Computed values

Crystal; Space group; System; Theory; Remark; Result; experiment
AlAu₂(010) slab; Cmc2₁, orthorhombic; 17.7-Å-thick slab; BEEF-vdW; -; computed band gap 0.00 eV; bulk AlAu2 (phase not stated): band gap = 0 eV (metallic, no gap)
Zn₃ZrY₂; P3̄m1, trigonal; -; DFT (r2SCAN); -; density of states within about 0.4 eV of the Fermi level 0.851 states/eV per atom; -
SnPb₄S₅; C2/m, monoclinic; -; hybrid DFT (HSE06); -; energy of formation -0.52 eV per atom; -
SnYSe₂O; P4/nmm, tetragonal; neutral Se vacancy defect (VSe) (4-fold site), 30-atom cell, chemical potentials of the pure elements; PET-OMat-S (machine-learned potential); doubtful: it includes the strain energy of another functional's geometry; defect formation energy 0.98 eV; -
PtCu5; C2/m; -; DFT (r2SCAN); -; "lattice constant a 8.548 Å; lattice constant b 2.694 Å; lattice constant c 6.978 Å; density 11.59 g/cm³; mean distance to the nearest neighbour 2.517 Å; β of the conventional cell 113.8 °"; -
Sn₃Lu₅O; Fmmm, orthorhombic; neutral Lu vacancy defect (VLu) (site 1 of 3), 36-atom cell, chemical potentials of the pure elements; r²SCAN+rVV10; -; defect formation energy 1.93 eV; -
CdOsF6; R-3; neutral F vacancy, 32-atom cell; DFT (r2SCAN); doubtful: differences from other cells or methods may come from unequal k-meshes, smearings or other settings; largest spin moment on one atom 1.781 μB; -
BiSr₄P₂; I4̄2d, tetragonal; La substituting for Sr (LaSr), 1 in every 16 substituted; DFT (PBEsol); -; "lattice constant a 9.479 Å; lattice constant c 9.385 Å; mean distance from the doped site to its 8 nearest neighbours 3.288 Å; change in volume per atom -0.161 %"; -
Ti₂FeLiO₆; R3, rhombohedral; Cd substituting for Li (CdLi), 1 in every 4 substituted; r²SCAN+rVV10; not the ground state; "net spin moment of the cell 19 μB; largest spin moment on one atom 3.993 μB"; -
Al₄Ga₃P₇; Imm2, orthorhombic; -; rMS-RPBEl; -; "computed widest gap near the Fermi level 1.725 eV; computed gap between filled and empty levels 1.725 eV"; -
Ni₂WSi₃; Pmc2₁, orthorhombic; -; DFT (r2SCAN); -; "density 8.330 g/cm³; mean distance to the nearest neighbour 2.301 Å; lattice constant a 3.431 Å; lattice constant b 8.642 Å; lattice constant c 5.183 Å; mean distance from W to its 10 nearest neighbours 2.618 Å"; -
GaAl6P6As; R3m; neutral P vacancy (site 2 of 6), 42-atom cell; DFT (r2SCAN); doubtful: the moment doesn't fit the electron count, so bands are partly filled on this k-mesh; "computed widest gap near the Fermi level 0.435 eV; computed gap between filled and empty levels 0.000 eV"; -